Computed values

Formula  Space group  Case  Functional  Lowest zone-center optical phonon frequency (negative if imaginary) [1/cm]
Ni-Ru compound NiRu  P4/mmm, no. 123  lattice parameters set to NiFe values  PBEsol  229.7